Simulation summary

With r²SCAN+rVV10, we obtain for Cs3Y3NpSe8 (R-3m) an electrons per atom (filled shells, Cs 5p) of 6.0, a band centre from the valence band top (filled shells, Cs 5p) of -8.19 eV, an electrons per atom (filled shells, Y 4d) of 1.7, an electrons per atom (filled shells, Np 6d) of 2.3, an electrons per atom (filled shells, Np 5f) of 3.9 and a band centre from the valence band top (filled shells, Np 5f) of -0.56 eV.

With r2SCAN meta-GGA, we obtain for Ti8FeRh3 (P4/mmm) an electrons per atom (filled shells, Ti 3d) of 2.9, a band centre from the Fermi level (filled shells, Ti 3d) of -1.57 eV, an electrons per atom (filled shells, Fe 3d) of 7.0, a band centre from the Fermi level (filled shells, Fe 3d) of -1.71 eV, an electrons per atom (filled shells, Rh 4d) of 8.3 and a band centre from the Fermi level (filled shells, Rh 4d) of -3.43 eV.

Calculations on TlCoCrF$_6$ (No. 8) with r²SCAN+U yield an electrons per atom (filled shells, Cr 3d) of 3.8, a band centre from the valence band top (filled shells, Cr 3d) of -2.69 eV, an electrons per atom (filled shells, F 2p) of 5.7 and a band centre from the valence band top (filled shells, F 2p) of -4.32 eV.

Calculations on Na$_4$SrSi$_2$Te$_6$ (No. 5) with r²SCAN+rVV10 yield an electrons per atom (filled shells, Si 3p) of 2.5, an electrons per atom (filled shells, Te 5s) of 1.8, a band centre from the valence band top (filled shells, Te 5s) of -10.06 eV, an electrons per atom (filled shells, Te 5p) of 4.8 and a band centre from the valence band top (filled shells, Te 5p) of -1.38 eV.

With r2SCAN meta-GGA, we obtain for Y$_3$Cu$_2$In$_3$ (No. 189) an electrons per atom (filled shells, Y 4d) of 2.1, a band centre from the Fermi level (filled shells, Y 4d) of -2.04 eV, an electrons per atom (filled shells, Cu 3d) of 9.7, a band centre from the Fermi level (filled shells, Cu 3d) of -3.33 eV, an electrons per atom (filled shells, In 5s) of 1.1 and a band centre from the Fermi level (filled shells, In 5s) of -5.77 eV.

Calculations on Ag2Au2Zn (Cmc21) with r2SCAN meta-GGA yield an electrons per atom (filled shells, Ag 4d) of 9.9, a band centre from the Fermi level (filled shells, Ag 4d) of -4.79 eV, an electrons per atom (filled shells, Au 5d) of 9.8, a band centre from the Fermi level (filled shells, Au 5d) of -4.57 eV, an electrons per atom (filled shells, Zn 3d) of 10 and a band centre from the Fermi level (filled shells, Zn 3d) of -7.68 eV.

Calculations on Ni$_7$Ge (No. 225) with r2SCAN meta-GGA yield an electrons per atom (filled shells, Ni 3d) of 8.8, a band centre from the Fermi level (filled shells, Ni 3d) of -2.23 eV, an electrons per atom (filled shells, Ge 4s) of 1.5, a band centre from the Fermi level (filled shells, Ge 4s) of -10.06 eV, an electrons per atom (filled shells, Ge 4p) of 3.1 and a band centre from the Fermi level (filled shells, Ge 4p) of -5.24 eV.

With r²SCAN+rVV10, we obtain for C$_{16}$H$_{17}$ClO$_4$ (No. 2) an electrons per atom (filled shells, Cl 3p) of 5.1 and a band centre from the valence band top (filled shells, Cl 3p) of -3.73 eV.